First-principles data

| compound | symmetry | system | theory | density of states within about 0.2 eV of the Fermi level [states/eV per atom] |
|---|---|---|---|---|
| AlGa<sub>2</sub>InIrCa | #51 | (001) surface, 21.3 Å film | HSE06 | 0.338 |